Simulation summary

PBE+D3(BJ) predicts that Sn5CdO6 (Pmm2) (-0.5% biaxial strain in the (001) plane) has a first-shell Cd bond distance (max.) of 2.364 Å and a strain perpendicular to the (001) plane of 0.228 %.
DFT (PBEsol) predicts that Cd3SbAs (Cmme, no. 67) (at 4.5 GPa) has a first-shell Cd bond distance (max.) of 3.674 Å and a (V − V0)/V0 of -10.46 %.